Computed values

According to PBEsol ΔSCF on r²SCAN+rVV10 geometries, a surface Zr atom (bonded to 6 O, and to O of the adsorbate; 1.5 Å below the adsorbate-free surface's top heavy atom) beside the adsorbed product of the step (O)2Zr(C5H5)(NMe2)* + H2O → (O)2Zr(C5H5)(OH)* + HNMe2 (earlier: ZrCp(NMe2)3 binds at O-H and loses NMe2 as HNMe2, then the grafted group loses NMe2 as HNMe2 to another O-H) on hydroxylated m-ZrO<sub>2</sub>(-111) at a bridging OH coverage of 4.5 nm⁻² (adsorption density 0.75 nm⁻²) (remark: its lab check passed, but had no case like this; the product may have lower forms; less sure for a transition metal in a compound) has a Zr 3d5/2 relative binding energy (substrate line set to zero) of 0.04 eV. At the HSE06 ΔSCF on r²SCAN+rVV10 geometries level, a Zr atom (in C8H25N4Zr; bonded to 4 N, and to O of the surface) of reacted Zr(NMe2)4 (turned into C8H25N4Zr (with H from the slab, on O)) on Si(100)-(2×1), with one OH and one H on each dimer, and every OH on the same side of the row (coverage 0.85 per nm²) (remark: not checked against measurements; other products may be lower; less sure, as electrons probably drifted into a level that the hole pulls down; less sure for a transition metal in a compound) shows a core-level Zr 3d5/2 binding-energy shift (relative to Zr bonded to 4 N in gaseous Zr(NMe2)4) of -0.10 eV.